Calculations on a (11-20)-oriented surface of TiWTaC3 [P3m1] (9.2 Å slab) with PBEsol yield a density of states within about 0.2 eV of the Fermi level of 0.388 states/eV per atom.

Calculations on Cs2SnBr5Cl [I4mm] with HSE06@PBE yield a calculated band gap of 2.45 eV.

Calculations on a free-standing 2D crystal of 3R-NbS2 [R3m] (4-layer) with PBE+D3(BJ) yield a work function of 6.11 eV.

Calculations on a vanadium-for-W substitution in ordered Mo0.5W0.5Se2 [P-3m1] (on 1 of 6 sublattice sites) with PBE+D3(BJ) yield a lattice constant a of 3.284 Å, a lattice constant c of 25.33 Å, a mean distance from the doped site to its 6 nearest neighbours of 2.482 Å and a change in volume per atom of -0.527 %.